Simulation summary

Within r²SCAN+U, NiV(BO3)2 in P-1 is found to have an E(VB) − E(VB−1) in the spin channel of the valence-band maximum of 0.51 eV.